an O vacancy in a stack of monoclinic HfO2(010) between TiN(001) electrodes (9.5 Å from the electrode's outer plane at interface 1, in the monoclinic HfO2, at a site bonded to 4 Hf, 9.4×10¹³ per cm²) was studied in LAK (remark: one site in one model; not checked against measurements), where its formation energy at the metal gate Fermi level, chemical potential from O$_2$ molecules equals 6.69 eV, its E$_{scav}$ of this O onto an interior N site of the electrode, that N pushed towards or into the interface (negative = favourable) equals 6.96 eV, its O scavenging energy with this site's O substituting at an already empty N site in the electrode (negative = energy gain) equals 2.25 eV and its ΔE(O: this site → nearer interface), negative if favorable equals 0.15 eV.
Within LAK, an oxygen vacancy in a stack of (010)-oriented monoclinic HfO$_2$ between two W(110) electrodes (interface 2, m-HfO$_2$ side, 4.4 Å from the electrode's surface plane, site bonded to 3 Hf, 9.4×10¹³ /cm²) (remark: one site in one model; only metastable here; not checked against measurements) is found to have a formation energy at the metal gate Fermi level, chemical potential from O$_2$ molecules of 6.53 eV, a reaction energy for O scavenging from this site by the electrode, interstitial incorporation in its interior (negative = exothermic) of 7.32 eV and a ΔE(O: this site → nearer interface), negative if favorable of 2.24 eV.
Within HSE, V_O in TiN(001)/a-Ta$_2$O$_5$/TiN(001) with 5.2×10¹⁴ cm⁻² extra O (interface 1, 2.0 Å from the electrode's outermost plane, site bonded to 1 Ta and 1 Ti, 8.6×10¹³ /cm²) (remark: one site in one model; not checked against measurements) is found to have a formation energy at the metal gate Fermi level, chemical potential from O$_2$ molecules of 3.79 eV, an E$_{scav}$ of this O onto an interior N site of the electrode, that N pushed towards or into the interface (negative = favourable) of 4.02 eV, an O scavenging energy with this site's O substituting at an already empty N site in the electrode (negative = energy gain) of -0.48 eV and a ΔE(O: this site → nearer interface), negative if favorable of 2.70 eV.
Nb_Hf in the Ti$_3$AlC(001)/m-HfO$_2$(001)/Ti$_3$AlC(001) stack (at interface 1, 2.2 Å from the electrode's outer plane, bonded to 6 O, 7.5×10¹³ per cm²) was studied in GGA-PBEsol (remark: one site in one model; not checked against measurements), where its formation energy at the electrode's Fermi level (against bcc Nb and hcp Hf) equals 2.41 eV.
N interstitial in a stack of monoclinic HfO$_2$(010) between two Pt(111) electrodes (interface 1, 1.2 Å from the electrode's surface plane, 9.4×10¹³ /cm²) was studied in GGA-PBEsol (remark: one site in one model; not checked against measurements), where its formation energy at the metal gate Fermi level, chemical potential from N$_2$ molecules equals 0.04 eV.
Within HSE, an O vacancy in an W(110)–a-Al$_2$O$_3$–W(110) sandwich containing 6.2 surplus O atoms per nm² (in a-Al$_2$O$_3$, 3.8 Å from the outermost atomic plane of the electrode at interface 1, coordinated by 3 Al, 8.8×10¹³ cm⁻²) (remark: one site in one model; only metastable here; includes a wider rearrangement of the stack; not checked against measurements) is found to have a formation energy at the metal gate Fermi level, chemical potential from O$_2$ molecules of 6.42 eV, a reaction energy for O scavenging from this site by the electrode, interstitial incorporation in its interior (negative = exothermic) of 7.18 eV and a ΔE(O: this site → nearer interface), negative if favorable of 2.24 eV.
Within LAK, interstitial O in a stack of amorphous HfO2 and amorphous SiO2 between TiN(001) electrodes with 1.7 more O per nm² (2.0 Å from the electrode's outer plane at interface 1 (with the amorphous HfO2), 8.6×10¹³ per cm²) (remark: one site in one model; the defect moves or rebonds away from this site; includes a wider rearrangement of the stack; not checked against measurements) is found to have a formation energy at the metal gate Fermi level, chemical potential from O$_2$ molecules of -5.01 eV.
Within r²SCAN, an O vacancy in an a-Al$_2$O$_3$ stack contacted on both sides by TiN(001) electrodes (interface 2, 2.0 Å from the electrode's outermost plane, site bonded to 2 Al and 1 Ti, 8.6×10¹³ /cm²) (remark: one site in one model; not checked against measurements) is found to have a formation energy at the metal gate Fermi level, chemical potential from O$_2$ molecules of 6.06 eV, an E$_{scav}$ of this O onto an interior N site of the electrode, that N pushed towards or into the interface (negative = favourable) of 6.76 eV, an O scavenging energy with this site's O substituting at an already empty N site in the electrode (negative = energy gain) of 1.45 eV and a ΔE(O: this site → nearer interface), negative if favorable of 1.66 eV.
Within r²SCAN, interstitial O in a TiN(001)/m-ZrO$_2$(010)/TiN(001) stack (interface 2, 2.1 Å from the electrode's surface plane, 9.2×10¹³ /cm²) (remark: one site in one model; the defect moves or rebonds away from this site; includes a wider rearrangement of the stack; not checked against measurements) is found to have a formation energy at the metal gate Fermi level, chemical potential from O$_2$ molecules of -5.63 eV.
Within r²SCAN, interstitial H in a stack of orthorhombic Hf0.5Zr0.5O2 between TiN(111) electrodes (interface 2, 1.8 Å from the electrode's surface plane, 6.3×10¹³ /cm²) (remark: one site in one model; not checked against measurements) is found to have a formation energy at the metal gate Fermi level, chemical potential from H$_2$ molecules of -0.73 eV.
Al on W's site in a stack of orthorhombic Hf0.5Zr0.5O2 between W(001) electrodes (at interface 1, in the electrode monolayer next to the oxide, with 2 Hf–defect and 8 W–defect bonds, 7.5×10¹³ cm⁻²) was studied in GGA-PBEsol (remark: one site in one model; not checked against measurements), where its formation energy at the electrode's Fermi level (against fcc Al and bcc W) equals -0.90 eV.
Within HSE, interstitial H in a stack of monoclinic HfO$_2$(001) sandwiched between TaC(001) electrodes (m-HfO$_2$, interface 1, distance to outer electrode plane 9.1 Å, defect density 7.5×10¹³/cm²) (remark: one site in one model; only one void was searched; not checked against measurements) is found to have a formation energy at the metal gate Fermi level, chemical potential from H$_2$ molecules of 0.72 eV.
Within LAK, Al occupying one Hf site in a monoclinic HfO$_2$(010) stack with Mo(110) top and bottom electrodes and extra O at an areal density of 5.6 nm⁻² (interface 2, m-HfO$_2$ side, 10.6 Å from the electrode's surface plane, site bonded to 7 O, 9.4×10¹³ /cm²) (remark: one site in one model; not checked against measurements) is found to have a ΔE$_f$ at the electrode E$_F$, fcc Al and hcp Hf as chemical-potential references of 2.27 eV.
Within r²SCAN, V_O in TaN(001)/a-HfO$_2$/TaN(001) with 4.8×10¹⁴ cm⁻² extra O (in a-HfO$_2$, 3.8 Å from the outermost atomic plane of the electrode at interface 2, coordinated by 3 Hf, 8.0×10¹³ cm⁻²) (remark: one site in one model; includes a wider rearrangement of the stack; not checked against measurements) is found to have a formation energy at the metal gate Fermi level, chemical potential from O$_2$ molecules of 5.09 eV, an O scavenging energy with this site's O substituting at an already empty N site in the electrode (negative = energy gain) of 3.18 eV and a ΔE(O: this site → nearer interface), negative if favorable of 2.22 eV.
Within LAK, interstitial H in a stack of amorphous SiO2 between Ru(0001) electrodes with 1.1 more O per nm² (6.2 Å from the electrode's outer plane at interface 1, in the amorphous SiO2, 10.5×10¹³ per cm²) (remark: one site in one model; the defect moves or rebonds away from this site; only one void was searched; not checked against measurements) is found to have a formation energy at the metal gate Fermi level, chemical potential from H$_2$ molecules of 0.77 eV.
Within r²SCAN, Cl on O's site in a stack of amorphous Al$_2$O$_3$ between Mo(110) electrodes (in a-Al$_2$O$_3$, 9.0 Å from the outermost atomic plane of the electrode at interface 2, coordinated by 3 Al, 8.9×10¹³ cm⁻²) (remark: one site in one model; the defect moves or rebonds away from this site; includes a wider rearrangement of the stack; a lone defect's would differ; not checked against measurements) is found to have a formation energy with the electron reservoir at the electrode Fermi level and Cl$_2$ and O$_2$ molecules as the atomic reservoirs of 3.64 eV.